Calculated properties

r2SCAN+rVV10 gives bare GaAs(110) following hydrogen adsorption, 3.0 × 10¹⁴ cm⁻² H added (1.35 nm² supercell) (remark: from a provisional projection) a mean ICOHP for H-Ga pairs where the added H binds to 1 Ga of -5.88 eV and a ⟨ICOBI⟩(H–Ga), added H, CN_Ga = 1 of 0.91.